DFT-PBEsol gives the (110) surface of Au5Ga2Ge2 (C2/m) (10.5 Å film) a γ_surf of 0.68 J/m2.